Calculated properties

| Crystal | Case | Functional | Remark | Result |
|---|---|---|---|---|
| bare Mo(110) | MoCl5 adsorbed on a full inhibitor layer of tris(dimethylamino)(methyl)silane (bound by SiMe(NMe2)3 → SiC5H15N2* + C2H6N*; 1.3 per nm²), 1.54 nm² cell | r2SCAN+rVV10 | the adsorbed precursor is ionized, so this holds only at about one per cell | shortest distance from the molecule's Mo to an inhibitor's H 2.94 Å; height of the precursor's Mo above the undisturbed layer's top heavy atom 2.6 Å; net Bader charge of the adsorbed molecule -0.90 e |
| bare W(110) | MoOCl4 adsorbed on a full inhibitor layer of acetylacetone (enol) (bound by Hacac → C5H7O2* + ½ H2; 2.7 per nm²), 1.48 nm² cell | r2SCAN+rVV10 | the adsorbed precursor is ionized, so this holds only at about one per cell | shortest distance from the molecule's Mo to an inhibitor's H 2.52 Å; height of the precursor's Mo above the undisturbed layer's top heavy atom 2.8 Å; net Bader charge of the adsorbed molecule -0.85 e |
| bare C54-TiSi2(001) | MoCl5 adsorbed on a full inhibitor layer of acetic acid (bound by AcOH → C2H3O2* + H*; 3.2 per nm²), less one molecule per cell,, 1.57 nm² cell | r2SCAN+rVV10 | the slab has a lower form | shortest distance from the molecule's Mo to an inhibitor's H 1.80 Å; shortest distance from the molecule's Cl to the surface's Ti 2.42 Å; height of the precursor's Mo above the undisturbed layer's top heavy atom -1.7 Å; net Bader charge of the adsorbed molecule -1.49 e |
| clean Cu(111) surface | MoO2Cl2 adsorbed on a full inhibitor layer of butylphosphonic acid (bound by BuPO3H2 → PC4H10O3* + ½ H2; 5.4 per nm²), less one molecule per cell,, 1.48 nm² supercell | r2SCAN+rVV10 | the reference layer relaxed to a lower form | shortest distance from the molecule's Mo to an inhibitor's H 2.91 Å; height of the precursor's Mo above the undisturbed layer's top heavy atom 1.2 Å; net Bader charge of the adsorbed molecule -0.28 e |
| clean Co(0001) surface | MoO2Cl2 adsorbed on a full inhibitor layer of butanethiol (bound by BuSH → C4H9S* + ½ H2; 6.1 per nm²), 1.47 nm² supercell | r2SCAN+rVV10 | - | shortest distance from the molecule's Mo to an inhibitor's H 3.18 Å; height of the precursor's Mo above the undisturbed layer's top heavy atom 3.1 Å; net Bader charge of the adsorbed molecule -0.33 e |
| amorphous Al₂O₃ with 7.2 OH/nm² | bis(ethylbenzene)molybdenum adsorbed on a full inhibitor layer of aniline (bound by aniline + OH* → C6H6N* + H2O; 4.5 per nm²), 1.11 nm² supercell | r2SCAN+rVV10 | crowded by its periodic images; one patch of a glass that a learned potential made; the slab has a lower form | shortest distance from the molecule's Mo to an inhibitor's H 3.17 Å; height of the precursor's Mo above the undisturbed layer's top heavy atom 3.3 Å; net Bader charge of the adsorbed molecule 0.02 e |
| amorphous Si₃N₄, surface groups: 4.3 NH₂/nm² + 4.3 NH/nm² | MoO2Cl2 adsorbed on a full inhibitor layer of benzoic acid (bound by PhCOOH + NH2* → C7H5O2* + NH3; 4.3 per nm²), less one molecule per cell,, 1.16 nm² supercell | r2SCAN+rVV10 | one patch of a glass that a learned potential made; the slab has a lower form | shortest distance from the molecule's Mo to an inhibitor's H 2.98 Å; height of the precursor's Mo above the undisturbed layer's top heavy atom -0.5 Å; net Bader charge of the adsorbed molecule -0.04 e |
| pristine TiN(100) | MoOCl4 adsorbed on a full inhibitor layer of butanethiol (bound by BuSH → C4H9S* + ½ H2; 5.6 per nm²), 1.78 nm² supercell | r2SCAN+rVV10 | its electronic state is in doubt; the adsorbed precursor is ionized, so this holds only at about one per cell; the reference layer relaxed to a lower form | shortest distance from the molecule's Mo to an inhibitor's H 2.91 Å; height of the precursor's Mo above the undisturbed layer's top heavy atom 3.1 Å; net Bader charge of the adsorbed molecule -0.56 e |
| clean Ru(0001) surface | MoO2Cl2 adsorbed on a full inhibitor layer of 3-hexyne (bound by hexyne → C6H9* + ½ H2; 3.2 per nm²), less one molecule per cell,, 1.57 nm² supercell | r2SCAN+rVV10 | - | shortest distance from the molecule's Mo to an inhibitor's H 3.16 Å; height of the precursor's Mo above the undisturbed layer's top heavy atom 2.1 Å; net Bader charge of the adsorbed molecule -0.33 e |